Calculated properties

According to r2SCAN, Be2Ta [P6/mmm] (on the lattice of Be2Zr) has a mean nearest-neighbor separation of 2.380 Å and a mean distance d_avg of the 12 nearest atoms from the Ta site of 2.737 Å.

At the r2SCAN+rVV10 level, MgAl2Te4 [R-3m] shows a computed direct band gap of 1.217 eV.

At the PBEsol level, BaNaN [I4mm] shows a volume of 20 A^3/atom.

At the optB88-vdW level, Ba3SrC8 [C2] (remark: doubtful: it includes the strain energy of another functional's geometry) shows a formation energy of -0.2 eV atom⁻¹.

According to PBEsol, GaB2P3 [P3m1] (+1.6% biaxial strain in the (0001) plane) (remark: without LO-TO splitting) has a maximum zone-center phonon frequency (no LO-TO splitting) of 754 cm⁻¹.

According to HSE06, In4Sn4BiSb3 [P-43m] has a computed band-gap energy of 0.0 eV.

At the PBEsol level, Ti3WC4 [R-3m] shows a volume of 10 A^3/atom.

According to LDA, Rb2YSbTe4 [P2/m] (remark: doubtful) has a harmonic mean of the directional hole effective masses of 0.398 m0.

According to r2SCAN+D3(BJ), Fe2Ta2Te5Se [Pm] has a crystal density of 7.829 g/cm³, a mean nearest-neighbor separation of 2.608 Å, a cell parameter a of 7.393 Å, a b of 3.629 Å, a lattice parameter c of 10.02 Å and a ∠(a, c) of the conventional cell of 110.1 degrees.

According to evGW0@r2SCAN, CaOsRuO6 [P312] has a computed band-gap energy of 0.5 eV.

At the HISS+SOC level, GaAlAsBi [R3m] (on the lattice of GaAlAsSb) (remark: doubtful: the k-points may have missed a band edge, or a crossing of bands) shows a computed band-gap energy of 0.4 eV.

At the r2SCAN+D3(BJ) level, Sb3GaSe3STe2 [Cm] shows a formation energy of -0.3 eV atom⁻¹.